Computed values

| Compound | Symmetry | Case | Method | Remark | Result |
|---|---|---|---|---|---|
| ordered Hf<sub>0.5</sub>Ti<sub>0.5</sub>Ge | R-3m, No. 166 | - | DFT (PBE) | without LO-TO splitting | top zone-centre optical mode 275 cm⁻¹ |
| sodium calcium phosphide NaCaP | P-62m, No. 189 | - | GW (G0W0@PBE) | - | calculated minimum direct energy gap 2.300 eV |
| Fe<sub>2</sub>Pt<sub>3</sub>Ni<sub>3</sub> intermetallic | P4mm, No. 99 | - | PET-OMat-S (machine-learned potential) | - | lowest optical phonon frequency at Γ (imaginary shown as negative) 94.78 cm⁻¹ |
| ZnGeN<sub>2</sub> | Pna2<sub>1</sub>, No. 33 | same cell size and shape as ZnSiN<sub>2</sub> | rev-vdW-DF2 | - | hole effective mass (harmonic mean over directions) 0.558 m0 |